Calculated properties

The reaction O-MoCl4* + Si2H6 → O-MoHCl3* + SiH2(SiH3)Cl (ligand swap with a co-reactant; following O-H* + MoCl5 → O-MoCl4* + HCl; the grafted Mo is bonded to one O of the surface) on SiO2(101) surface (α-cristobalite) bearing 4.9 OH/nm² as single silanols (1.63 nm² cell) was studied in RPBE//r2SCAN+rVV10 (remark: not checked against measurements), where its E_ads before reaction (negative = bound) equals 0.22 eV, its reaction energy after desorption of the gaseous product, relative to the separated reactants equals -0.03 eV, its reaction energy from separated reactants to adsorbed products, before desorption equals 0.41 eV and its product desorption energy equals -0.44 eV.

Within rev-vdW-DF2//r2SCAN+rVV10, the etch step (*Si)3Si• + XeF2(g) → (*Si)3SiF + XeF(g) (the dangling bond taking F from XeF2) on Si(111), with one F on each top Si atom (1.15 nm² cell) (remark: not checked against measurements) is found to have an E_ads before reaction (negative = bound) of -0.17 eV, a ΔE_r from isolated reactants to desorbed products of -2.90 eV, a reaction energy from the separated reactants to the adsorbed products, before desorption of -2.99 eV and an E_des of the gaseous product of 0.08 eV.